DFT results

LuNiPb (#186)
functional: r2SCAN-L
calculated band gap: 0.0 eV

ScZn3AlO6 (R3m), at 1.5 GPa
functional: rigid-ion Morse (force field)
volume: 11 Å³/atom

SbBS (#166)
functional: DFT-LDA
density of states within about 0.2 eV of the Fermi level: 0.153 states/eV per atom

Mn3NiS6 (#148)
functional: DFT (PBEsol)
net moment: 0.8 μB/atom

C7H8O2Te (P-1)
functional: rev-vdW-DF2
hole mass (harmonic mean over directions): 2.214 m_e

Cu2HgSiSTe3 (#8)
functional: DFT (r2SCAN)
elastic Debye temperature: 221.8 K

AuCu2Al (#123)
functional: DFT (PBEsol)
volume: 14 Å³/atom

FrMnSb (#129)
functional: DFT (PBEsol)
lattice constant a: 4.578 Å
lattice constant c: 9.459 Å
density: 6.698 g/cm³
mean distance to the nearest neighbour: 3.049 Å

ScSbSeTe2 (#160)
functional: r2SCAN+D3(BJ)
remark: doubtful: two programs disagree under rVV10
lattice constant c: 59.59 Å

ZrIrAl (#189)
functional: SevenNet-l3i5 (machine-learned potential)
bulk modulus: 145 GPa

Nd2FeCoO6 (#123)
functional: DFT (PBEsol)
volume: 11 Å³/atom

Ba4MgIn3 (R-3m)
functional: DFT (PBEsol)
energy of formation: -0.3 eV/atom

VW3S4Se4 (#44)
functional: HSE06+D3(BJ)
calculated band gap: 0.0 eV

Sr6TaO8 (Fm-3m)
functional: DFT-LDA
volume: 16 Å³/atom

C5BCl2MnO5 (#43)
functional: r2SCAN+rVV10
mean electron mass: 2.27 m_e

Al3SbAs2 (#164), P-3m1 order with 17% unlike pairs
functional: hybrid DFT (HSE06)
density of states within about 0.4 eV of the Fermi level: 0.243 states/eV per atom